ordered Ba0.75Sr0.25PdTe [C2, no. 5] (+1.5% equibiaxial strain in (010)) was studied in GGA-PBEsol, where its V/N equals 28.4 Å^3/atom.
Within r²SCAN, CaRu2S5O [Cm, no. 8] is found to have a V/N of 16.7 Å^3/atom.
Al7As4Sb3 [R3, no. 146] was studied in GGA-PBEsol, where its V/N equals 25.4 Å^3/atom.
Sr3Cr2S8 [R-3m, no. 166] was studied in GGA-PBEsol, where its V/N equals 22.5 Å^3/atom.